DFT results

[mTASK] In₅AsSb₄ (R3m): density of states within about 0.2 eV of the Fermi level = 0.023 states/eV per atom